{"formula": "TiNbSn2Sb2", "sg": "P4mm", "xc": "DFT-r2SCAN", "states at Fermi level with spin-orbit coupling [per eV per atom]": 0.34}